| formula | case | theory | remark | transition-state Co–Cl bond length for the bond being broken [Å] | net Bader charge of the adsorbate at the transition state [e] | zero-point energy contribution to the forward activation barrier [eV] |
|---|---|---|---|---|---|---|
| CoCl$_{2}$* → CoCl* + Cl* on Al/Co-terminated CoAl(110) with 5.5 preadsorbed C$_{2}$H$_{5}$ per nm² | slab cell with a surface area of 0.91 nm² | rev-vdW-DF2 | the saddle has no imaginary mode on a rigid slab; the layer rearranges into a higher form than its reference, and a lower one may exist; the search may have missed a lower arrangement of the layer | 2.71 | -1.42 | -0.01 |